First-principles data

a free-standing (010) film of 2 cation layers cut from polar orthorhombic (Pca21) HfO2, polar axis c, bare | one-shot HSE06 on r2SCAN+rVV10 orbitals and geometries (remark: not checked against measurements; it may have no barrier to the lower form; only metastable) | E$_{surf}$ (mean of both faces): 1.8 J/m^2 | ΔE vs. bulk monoclinic (P21/c): 1549.8 meV per cation